First-principles data

Cs2AgScCl6 (space group Fm-3m)
functional: HSE06+D3
magnetic moment: 0.0 μB per atom

hexagonal MoN$_{2}$ (space group P6$_{3}$/mmc)
functional: DFT (r2SCAN)
magnetic moment: 0.0 μB per atom

NaNbTe2 (space group R3m)
functional: DFT (r2SCAN)
magnetic moment: 0.0 μB per atom

AcGaSi (space group P-6m2)
functional: r²SCAN+rVV10
magnetic moment: 0.0 μB per atom

monoclinic V$_{2}$WO$_{8}$ (space group Cm)
functional: DFT (r2SCAN)
magnetic moment: 0.0 μB per atom

tetragonal Sr$_{3}$Rh$_{2}$Ge$_{2}$ (space group I4/mmm)
functional: DFT (r2SCAN)
magnetic moment: 0.1 μB per atom

orthorhombic LaNiC$_{2}$ (space group Amm2)
functional: r²SCAN+rVV10
magnetic moment: 0.0 μB per atom

CrB-type SrGe
functional: DFT (PBEsol)
magnetic moment: 0.0 μB per atom